DFT results

| Crystal | Symmetry | System | Functional | Result |
|---|---|---|---|---|
| Rb₄SnPbAs₄ | I222 | - | DFT (r2SCAN) | direction-averaged hole mass mh (harmonic mean) 1.235 m_0; maximum phonon frequency at Γ (simulation cell) 213.5 1/cm; energy relative to the composition-weighted average of Rb₂SnAs₂ and Rb₂PbAs₂ in their Ibam forms 1.121 meV/atom |
| Ag₂TeI₄ | I4/m | - | hybrid DFT (HSE06) | wavenumber of the lowest-lying optical phonon at the Brillouin zone centre (negative if imaginary) 31.01 1/cm |
| Pb3Zn2SeTe4 | R3m | - | DFT-PBEsol | wavenumber of the lowest-lying optical phonon at the Brillouin zone centre (negative if imaginary) -39.87 1/cm |
| ZrCoNiZn | F-43m | under uniaxial strain of +1% in the [111] direction, other dimensions fixed | hybrid DFT (HSE06) | calculated band gap 0.00 eV |